First-principles data

Formula  Symmetry  Functional  Result
cubic Laves phase CePt2  -  r2SCAN  spontaneous magnetization 0.20 T; spin polarization at the Fermi level 31 %
AlB2Mn5Ti2  No. 127  r2SCAN  spontaneous magnetization 0.88 T; spin polarization at the Fermi level -68 %
Ce2MnScS6  R3  r2SCAN  spontaneous magnetization 0.30 T; spin polarization at the Fermi level 100 %
Am(IO3)3  P21/c  r2SCAN  spontaneous magnetization 0.33 T
Ce2Cs2Se6V  No. 12  r2SCAN+rVV10  spontaneous magnetization 0.096 T
O12Pt3Rh4Sr  No. 204  r2SCAN  spontaneous magnetization 0.090 T; spin polarization at the Fermi level 8 %
Ir2NiPd  No. 166  r2SCAN  spontaneous magnetization 0.13 T; spin polarization at the Fermi level 17 %
Cs3F7Os  No. 127  r2SCAN  spontaneous magnetization 0.10 T